Computed values

When In4Al4P4Sb3As [R3m, no. 160] (+1% (0001) biaxial strain, out-of-plane dimension fixed) is calculated with PET-MAD-S 1.6 (machine-learned potential), the minimum optical phonon frequency ω_min at the Γ point (imaginary modes negative) is 42.42 cm⁻¹.